Calculated properties

| formula | symmetry | system | method | remark | result |
|---|---|---|---|---|---|
| monoclinic InYBN₃ | C2/m | - | GGA-PBE | doubtful: it includes the strain energy of another functional's geometry | heat of formation -0.23 eV per atom |
| tetragonal TaBiYKO₆ | P4mm | on the lattice of KLaBiTaO6 | GGA-PBE | - | harmonic mean of the directional hole effective masses 1.317 m_e |
| Be2CuH6 | C222 | - | GGA-PBEsol | - | V/N 7.7 Å³ per atom |
| monoclinic Pd₃PtSi₄ | Pm | +3.6% biaxial strain in the (010) plane | r2SCAN meta-GGA | - | V/N 15.2 Å³ per atom |